{"formula": "CdHgSe₂", "sg": "P4̄m2, no. 115", "xc": "DFT (PBEsol)", "computed energy gap [eV]": 0.00}
{"formula": "Ti₂CoCu", "sg": "P4/mmm, no. 123", "case": "ε_biax = +1% in the (100) plane", "xc": "DFT (PBEsol)", "density of states within about 0.2 eV of the Fermi energy [states/eV per atom]": 1.257, "spin polarization near the Fermi level [%]": 5.39, "maximum site-projected spin moment [μB]": 0.606}
{"formula": "FeCo₂Ni", "sg": "P4/mmm, no. 123", "case": "ε_biax = -0.5% in the (100) plane", "xc": "revTPSS", "net spin moment [μB per atom]": 1.64}
{"formula": "W₂MoTaN₄", "sg": "P3m1, no. 156", "case": "-1.2% [11̄00] uniaxial strain", "xc": "SevenNet-l3i5 (machine-learned potential)", "strain energy [meV atom⁻¹]": 1.372, "uniaxial stress (+ tensile, − compressive) [GPa]": -3.492}
{"formula": "ScInN2", "sg": "R-3m", "xc": "DFT (LDA)", "remark": "without LO-TO splitting", "highest optical phonon frequency at Γ [cm⁻¹]": 597}
{"formula": "MoNbN", "sg": "P3m1, no. 156", "xc": "DFT (PBEsol)", "cell volume per atom [Å^3/atom]": 12.7}
{"formula": "CoAgAl", "sg": "I4mm, no. 107", "case": "-1.6% [001] uniaxial strain", "xc": "PET-OMAD-S (machine-learned potential)", "strain energy [meV atom⁻¹]": 0.917, "uniaxial stress (+ tensile, − compressive) [GPa]": -1.321}
{"formula": "AgVP2", "sg": "R-3m", "xc": "DFT (PBEsol)", "heat of formation [eV atom⁻¹]": -0.23}